Simulation summary

When Cd2Al8Sb2AsP5Se2 (space group Pm) is calculated with WC (remark: doubtful: it includes the strain energy of another functional's geometry), the energy of mixing from CdAl4SbAs3Se and CdAl4SbP3Se in the Pm structure is -0.122 meV/atom. When CdAl4SbAsP2Se (space group Pm, no. 6) is calculated with r2SCAN+D3(BJ) (remark: doubtful: it includes the strain energy of another functional's geometry), the energy of mixing from CdAl4SbAs3Se and CdAl4SbP3Se in the Pm structure is -0.283 meV/atom.